[DFT (r2SCAN)] amorphous Ga-Zn-O with Ga:Zn = 5:1, Ga atom (neighbours O at 1.79, 1.84, 1.86 and 1.90 Å; nearest metal Ga at 3.00 Å; 4.54 Å from the defect) at an O vacancy holding one H (charge 0; as H on metal; the missing O was bonded to 2 Ga and 1 Zn; nearest metals Ga at 1.6 Å, Ga at 1.9 Å, Zn at 2.3 Å, Ga at 3.0 Å and Ga at 3.3 Å) (remark: not checked against measurements; a learned potential made the glass; this method's Ga and In couplings were 30 to 70% too small in two measured radicals; the isotropic part lacks core polarization; this form is never the stable one in HSE06): isotropic ⁶⁹Ga hyperfine coupling = 82.7 MHz, principal ⁶⁹Ga hyperfine value (smallest in size) = 79.8 MHz, principal ⁶⁹Ga hyperfine value (middle in size) = 80.0 MHz, principal ⁶⁹Ga hyperfine value (largest in size) = 88.3 MHz
[DFT (r2SCAN)] amorphous In-Ga-O with In:Ga = 1:5, Ga atom (neighbours O at 1.86, 1.87, 1.93, 1.95 and 2.17 Å; nearest metal Ga at 2.86 Å; 4.17 Å from the defect) at an O vacancy with one H 2.1 Å away (charge 0; as H on metal; the missing O was bonded to 3 Ga; the metals nearest to the vacant site are Ga at 1.7 Å, Ga at 2.2 Å, Ga at 2.4 Å, Ga at 3.2 Å and Ga at 3.4 Å) (remark: not checked against measurements; a learned potential made the glass; this method's Ga and In couplings were 30 to 70% too small in two measured radicals; the isotropic part lacks core polarization; this form is never the stable one in HSE06): isotropic ⁶⁹Ga hyperfine coupling = 45.4 MHz, principal ⁶⁹Ga hyperfine value (smallest in size) = 43.7 MHz, principal ⁶⁹Ga hyperfine value (middle in size) = 44.4 MHz, principal ⁶⁹Ga hyperfine value (largest in size) = 48.1 MHz